crystal & symmetry & system & theory & remark & result \\
\hline
B$_{4}$FeNi$_{3}$ & Amm2 & (010) surface, thickness t = 5.7 Å & PBEsol & - & average nearest-neighbor distance ⟨d$_{NN}$⟩ 1.889 Å; film thickness (nucleus to nucleus) 4.597 Å; shortest interatomic distance d$_{min}$ 1.663 Å \\
AgAlCu & Imm2 & (100) surface, thickness t = 9.1 Å & r2SCAN+rVV10 & - & WF 4.34 eV \\
CuO & P4$_{2}$/mmc & (101) surface, thickness t = 10.1 Å & PBE+D3(BJ) & - & density of states within about 0.2 eV of the Fermi energy 0.601 states/eV per atom \\
S$_{3}$Sb$_{2}$ & Pnma & 2D slab, layer count 1 & LDA & - & energy of cleavage 0.48 J/m² \\
AgAsBa & P6$_{3}$/mmc & neutral vacancy on the As sublattice, cell size N$_{atoms}$ = 24 & HSEsol & doubtful & net magnetic moment of the simulation cell (spin only) 0.500 Bohr magnetons; maximum spin magnetic moment on a single atom 0.032 Bohr magnetons \\
ordered ZnS$_{0.5}$Se$_{0.5}$ & R3m & (11$\bar{2}$0) surface, thickness t = 7.9 Å & HSE06 & - & calculated E$_{g}$^dir 3.191 eV \\
ordered Cs$_{1.5}$K$_{0.5}$PO$_{3}$F & Pmn2$_{1}$ & - & LAK & doubtful: it includes the strain energy of another functional's geometry & ΔH$_{f}$ -2.66 eV/atom \\
Hf$_{2}$S$_{6}$Zr & C2/m & 2D slab, N = 2 layers & PBE+D3(BJ) & - & electron affinity χ 5.28 eV \\